First-principles data

* ScICl [P-1]: TM (remark: doubtful: a label or description may not fit the structure that was computed) electronic density of states near the Fermi level (within about 0.4 eV) 0.743 states/eV per atom